DFT results

* rhombohedral Li2PbUO6 (R3): DFT (r2SCAN) electron DOS effective mass 1.7 m0, electron effective density of states (Nc) at 300 K 5.5e+19 per cm³, energy of the next conduction band above the lowest one 0.31 eV, effective mass of holes 1.5 m0, hole density-of-states effective mass 4.4 m0, VB effective density of states at 300 K 2.3e+20 per cm³
* monoclinic Rb2BiScTe4 (P2/m): r2SCAN+rVV10 average volume of rubidium atoms by Bader partitioning 29.9 Å³, average volume of bismuth atoms by Bader partitioning 26.2 Å³, average volume of scandium atoms by Bader partitioning 12.4 Å³, average volume of tellurium atoms by Bader partitioning 47.5 Å³